Relaxed structures from a DFT study of N on O's site next to Si on Zr's site in ZrO2 (P21/c); on the O site with 4 Zr at a mean 2.21 Å

They can include metastable forms, forms that only their symmetry keeps from distorting, and reference structures, such as a clean host or a free molecule. Many lattices were held, and may come from another functional. Learned potentials proposed many of the starting structures, and made any amorphous part.

A supercell with the defect (1 N, 95 O, 1 Si and 47 Zr atoms, net moment 1 μB), relaxed in HSE06:
144
Lattice="-4.2917 -10.4497 -5.2508 4.2917 -10.4497 5.2508 -11.1685 5.2249 5.2802" pbc="T T T"
Zr -3.389 -10.235 -3.739
O -4.949 -9.107 -2.752
O -4.495 -11.788 -2.496
O -4.493 -6.576 -2.461
O -2.571 -14.73 -1.835
O -7.766 -9.549 -1.835
O -2.614 -9.527 -1.822
O -2.625 -4.377 -1.764
Zr -6.072 -10.685 -1.527
Zr -6.065 -5.442 -1.5
Zr -3.794 -13.291 -1.104
Zr -8.966 -8.061 -1.089
Zr -3.84 -8.081 -1.118
O -2.085 -17.373 -0.772
O -7.257 -12.179 -0.787
O -2.114 -12.141 -0.77
O -12.426 -6.932 -0.77
O -7.249 -6.935 -0.774
O -1.988 -7.066 -0.481
O -0.259 -19.621 -0.142
O -5.361 -14.414 -0.109
O -0.222 -14.41 -0.108
O -10.527 -9.179 -0.113
O -5.358 -9.188 -0.137
O -10.535 -3.956 -0.126
O -5.382 -3.958 -0.103
O -0.267 -3.915 -0.113
O -4.946 -11.726 0.14
O -10.086 -6.499 0.143
O -4.909 -6.496 0.142
O -3.045 -13.945 0.812
O -8.186 -8.748 0.794
O -13.365 -3.534 0.8
O -8.197 -3.518 0.789
O -3.049 -3.524 0.797
O -3.158 -8.672 0.877
Zr -1.338 -18.061 1.103
Zr -6.503 -12.855 1.109
Zr -1.332 -12.818 1.11
Zr -11.657 -7.626 1.117
Zr -6.493 -7.613 1.123
Si -1.92 -7.616 1.13
Zr -11.653 -2.397 1.127
Zr -6.493 -2.394 1.131
Zr -1.327 -2.398 1.109
Zr 0.88 -10.134 1.431
Zr -4.235 -15.443 1.547
Zr -9.391 -10.228 1.546
Zr -9.398 -5 1.54
Zr -4.251 -4.997 1.536
Zr 0.895 -5.049 1.506
Zr -4.235 0.232 1.509
Zr 0.928 -15.466 1.568
Zr -4.308 -10.278 1.564
O -2.546 -11.291 1.832
O -12.855 -6.13 1.845
O -7.683 -0.891 1.833
O -2.538 -0.896 1.833
O -2.519 -16.557 1.853
O -7.687 -11.364 1.864
O -2.5 -6.26 1.874
O -7.689 -6.141 1.855
O -12.901 -1.009 2.01
N -0.821 -8.57 2.136
O -5.807 -14.328 2.514
O -0.628 -14.299 2.522
O -10.953 -9.106 2.526
O -5.84 -9.109 2.517
O -10.956 -3.882 2.465
O -5.793 -3.896 2.506
O -0.665 -3.87 2.509
O -5.795 1.342 2.492
O -10.51 -1.344 2.721
O -5.363 -17.013 2.779
O -10.492 -11.785 2.783
O -5.357 -11.79 2.763
O -0.253 -11.696 2.755
O -10.507 -6.578 2.771
O -5.356 -6.567 2.77
O -5.355 -1.354 2.762
O -0.067 -6.41 2.896
O -8.63 -14.752 3.422
O -3.474 -14.771 3.433
O -8.628 -9.545 3.438
O 1.55 -9.52 3.363
O -8.604 -4.313 3.402
O -3.449 -4.347 3.384
O -8.627 0.905 3.426
O -3.535 -9.576 3.455
Zr -6.934 -15.902 3.749
Zr -12.059 -5.465 3.733
Zr -6.945 -5.449 3.75
Zr -6.916 -0.224 3.737
Zr -12.067 -10.652 3.756
Zr -6.938 -10.665 3.759
Zr -1.835 -10.685 3.77
Zr -1.725 -5.458 3.763
Zr -12.018 -0.248 3.821
Zr 0.475 -7.979 4.14
Zr -9.845 -13.281 4.178
Zr -4.695 -13.294 4.168
Zr 0.476 -13.273 4.158
Zr -9.841 -8.065 4.19
Zr -4.685 -8.048 4.184
Zr -4.667 -2.853 4.152
Zr -9.837 -2.804 4.172
Zr -9.84 2.388 4.184
O -2.971 -12.168 4.473
O -8.15 -12.129 4.522
O 2.159 -12.143 4.452
O -8.131 -6.943 4.5
O -2.978 -6.924 4.497
O -8.052 -1.733 4.452
O -11.23 -4.097 4.998
O -1.078 -9.181 5.071
O -6.221 -3.965 5.137
O -6.251 -9.178 5.165
O -10.739 -1.154 5.278
O -10.93 -11.721 5.433
O -5.794 -11.724 5.38
O -0.648 -11.731 5.396
O -10.934 -6.552 5.418
O -5.8 -6.502 5.412
O -0.651 -6.497 5.428
O -5.748 -1.268 5.396
O -10.965 3.971 5.398
O 1.239 -8.717 6.041
O -9.014 -3.495 6.042
O -3.894 -3.541 6.033
O -9.042 -8.779 6.092
O -3.912 -8.736 6.061
O -9.071 1.714 6.053
Zr -7.371 -7.605 6.395
Zr -2.216 -7.611 6.375
Zr -7.334 -2.368 6.364
Zr -5.113 -10.229 6.799
Zr -5.119 -5.003 6.799
O -8.58 -6.087 7.09
O -3.415 -6.134 7.119
O -8.515 -0.884 7.11
O -6.688 -9.126 7.805
O -6.684 -3.875 7.772
O -6.262 -6.561 8.035
Zr -7.845 -5.424 8.977
